{"formula": "rhombohedral Cs9Ag3Sb2I6", "sg": "R-3m, no. 166", "xc": "r2SCAN+rVV10", "density ρ [g/cm3]": 4.85, "formation energy with respect to competing phases [meV per atom]": 16, "cohesive energy Ec [eV per atom]": 2.76}
{"formula": "cubic Cu3AuTe2", "sg": "I4132, no. 214", "xc": "HSE", "calculated minimum direct band gap [eV]": 0.37}
{"formula": "rhombohedral Sc4Rh3Sn", "sg": "R-3m, no. 166", "xc": "r²SCAN", "E_f [eV per atom]": -0.90}
{"formula": "tetragonal ZnAl2SnAs4", "sg": "I-4, no. 82", "xc": "r²SCAN", "volume per atom [Å^3/atom]": 24.0}
{"formula": "monoclinic Cu12Zn6GeSi5Te12S12", "sg": "C2, no. 5", "xc": "r2SCANh", "calculated bandgap [eV]": 1.54}
{"formula": "monoclinic Ru7Nb3O20(100) surface", "sg": "P21/m, no. 11", "case": "slab: large", "xc": "r²SCAN", "r2SCAN-calculated hydrogen adsorption energy ΔE_H [eV]": 0.14}
{"formula": "orthorhombic K2AgP", "sg": "Cmcm, no. 63", "xc": "QSGW with the vertex", "QP energy gap at the vertex-corrected QSGW level [eV]": 2.37, "minimum vertical gap Eg,dir at the vertex-corrected QSGW level [eV]": 2.50}
{"formula": "hexagonal BaHgO2", "sg": "P6322, no. 182", "xc": "HSE", "calculated minimum direct band gap [eV]": 3.89}
{"formula": "Pt33Te31", "sg": "R3m", "xc": "r2SCAN+rVV10", "E_f [eV per atom]": -0.33}
{"formula": "Co3Zn4", "sg": "P-3m1", "case": "(0001) surface, slab: large", "xc": "RPBE", "C adsorption energy (RPBE) [eV]": 4.92, "O adsorption energy (RPBE) [eV]": 0.81, "RPBE adsorption energy difference E_ads(C) − E_ads(O) [eV]": 4.11}
{"formula": "monoclinic Cs7In8Sb8As3Te", "sg": "P21, no. 4", "xc": "r2SCAN+rVV10", "average surface energy of the equilibrium crystal shape [J m⁻²]": 0.38, "flatness of the equilibrium crystal shape": 1.33}
{"formula": "tetragonal ordered In0.5Ga0.25Al0.25N", "sg": "I-4, no. 82", "xc": "r²SCAN", "total magnetic moment per atom [μB per atom]": 0.00}
{"formula": "tetragonal MgGa2SiP4", "sg": "I-42m, no. 121", "xc": "the Wannier-Mott model (on r2SCAN's masses and permittivity)", "remark": "by the Wannier-Mott model", "calculated binding energy of the exciton associated with the optical gap [eV]": 0.04}
{"formula": "tetragonal CoIr6Al", "sg": "P4/mmm, no. 123", "xc": "r²SCAN", "density ρ [g/cm3]": 18.64, "formation energy with respect to competing phases [meV per atom]": 84, "cohesive energy Ec [eV per atom]": 6.56, "density of states at the Fermi energy [per eV per atom]": 0.85}
{"formula": "orthorhombic magnesium indium sulfide", "sg": "Imma, no. 74", "xc": "an optimally tuned hybrid (PBE-based, with a spin-orbit correction)", "calculated difference between the minimum direct gap and the fundamental gap with the optimally tuned hybrid functional [eV]": 0.00}
{"formula": "cubic Li3LuN2", "sg": "Ia-3, no. 206", "xc": "r²SCAN", "volume per atom [Å^3/atom]": 11.2}
{"formula": "Zr32BC24N7", "sg": "P4/mmm", "case": "(001) surface", "xc": "the study of adsorption in HSE06 (starting from r2SCAN's structures)", "N adsorption energy (HSE06) [eV]": -0.96, "difference in adsorption energies (H minus N) at the HSE06 level [eV]": 0.38}
{"formula": "orthorhombic EuSc4O6(001) surface", "sg": "Cmcm, no. 63", "xc": "r²SCAN", "surface energy [J m⁻²]": 1.13}
{"formula": "triclinic Ba5In3HfTa3O18", "sg": "P-1, no. 2", "xc": "G0W0 with spin-orbit coupling", "calculated bandgap [eV]": 4.63}
{"formula": "GeOsSe", "sg": "P21/c", "xc": "r2SCAN+rVV10", "density ρ [g/cm3]": 10.93, "formation energy with respect to competing phases [meV per atom]": 18, "cohesive energy Ec [eV per atom]": 5.28}
{"formula": "orthorhombic barium bismuth titanate", "sg": "Cmc21, no. 36", "xc": "r2SCAN+U", "volume per atom [Å^3/atom]": 13.1}
{"formula": "Cs8Li4Ge12SbAs3", "sg": "R3", "xc": "the study of doping limits (r2SCAN, against HSE06's band edges)", "p-type pinning level E_pin − E_VBM [eV]": 0.54, "n-type pinning energy below the CBM [eV]": 0.87, "doping limit (lesser of n-type and p-type) [eV]": 0.54}
{"formula": "trigonal In7As5Te3", "sg": "P3m1, no. 156", "xc": "r2SCAN+rVV10", "density ρ [g/cm3]": 5.66, "formation energy with respect to competing phases [meV per atom]": 23, "cohesive energy Ec [eV per atom]": 3.11}
{"formula": "tetragonal calcium nitride fluoride(101) surface", "sg": "I41/amd, no. 141", "xc": "DD-RSH-CAM, as a correction to r2SCAN", "remark": "about 0.7 eV more on a face of like energy", "IP (DD-RSH-CAM, most stable surface) [eV]": 2.86, "electron affinity χ calculated with DD-RSH-CAM [eV]": -0.73}
{"formula": "tetragonal Rb3SeS4", "sg": "P-4c2, no. 116", "xc": "r2SCAN+rVV10", "total magnetic moment per atom [μB per atom]": 0.00}
{"formula": "orthorhombic Zn2AlSbSe2", "sg": "C222, no. 21", "xc": "r²SCAN", "calculated minimum direct band gap [eV]": 1.20}
{"formula": "monoclinic Li2Ca3Mg2Al2N6(10-1) surface", "sg": "P21/c, no. 14", "xc": "r2SCAN+rVV10", "remark": "may be polar", "surface energy [J m⁻²]": 1.55}
{"formula": "MnPd14PtS16", "sg": "C2", "xc": "r²SCAN", "E_f [eV per atom]": -0.49}
{"formula": "trigonal Ca3Ga3Ge2TaO14", "sg": "P321, no. 150", "case": "H_i", "xc": "the study of a defect in HSE06 (with r2SCAN's lattice and size correction)", "donor ionisation energy EC − ED calculated with HSE06 [eV]": 1.07, "acceptor transition level of the defect above the valence band maximum (HSE06) [eV]": 4.43, "min(ET − EV, EC − ET) for the deepest defect level in HSE06 [eV]": 1.07, "HSE06 formation energy of H_i⁺ at the VBM (H2 gas reference) [eV]": -2.86}
{"formula": "NaInO2", "sg": "R-3m", "case": "Ca on In's site", "xc": "the study of a defect (r2SCAN, against HSE06's band edges, with one trapped carrier's self-interaction removed)", "formation energy of the defect with the Fermi level at mid-gap, under growth conditions that favour it [eV]": 0.44}
{"formula": "CaPdO2", "sg": "P4/mmm", "xc": "r2SCAN+rVV10", "shear modulus μ [GPa]": 60, "Young's modulus E [GPa]": 156}
{"formula": "Zn3GaS4Cl", "sg": "I-4", "case": "(001) surface", "xc": "band alignment in G0W0 (on r2SCAN's bands)", "G₀W₀ ionization energy (IE) of the lowest-energy facet [eV]": 9.53, "EA (G0W0) [eV]": 5.74}